Computed values

formula	system	theory	remark	reaction energy from separated reactants to separated products [eV]
a Ge dangling bond (backed by three Ge) near the interface of nitrided GeO2 on Ge(001)	0.9 Å into the Ge from interface 2, total charge 0, reaction: Ge• + H2 → Ge-H + H	RPBE	one path at one site in one model; not checked against measurements	1.99
a Ge dangling bond (backed by two Ge and one O) near the interface of Al2O3 on Ge(001)	0.3 Å into the Ge from interface 2, the lower (001) face of Ge against Al2O3, total charge 0, reaction: Ge• + HF → Ge-F + H	DFT-r2SCAN	one path at one site in one model; not checked against measurements	1.68
gallium dangling bond back-bonded to three nitrogen atoms near the interface of Al$_2$O$_3$ with the (0001) surface of Al$_{0.25}$Ga$_{0.75}$N	0.9 Å into the Al0.25Ga0.75N from interface 1, the Ga face, (0001), of Al0.25Ga0.75N against Al2O3, total charge 0, reaction: Ga• + HF → Ga-F + H	RPBE	one path at one site in one model; not checked against measurements	1.01
Ga dangling bond back-bonded to three N atoms near the interface of Si$_3$N$_4$ on the polar faces of GaN	0.6 Å into the GaN from interface 1, the Ga face, (0001), of GaN against Si3N4, total charge 0, reaction: Ga-H + HF → Ga-F + H2	r2SCAN+rVV10	one path at one site in one model; not checked against measurements	-1.17
Ga dangling bond back-bonded to three N atoms near the interface of SiO$_2$ on the polar faces of GaN	0.7 Å into the GaN from interface 1, the Ga face, (0001), of GaN against SiO2, total charge 0, reaction: Ga• + HF → Ga-F + H	r2SCAN+rVV10	one path at one site in one model; may include a change elsewhere in the stack; not checked against measurements	0.43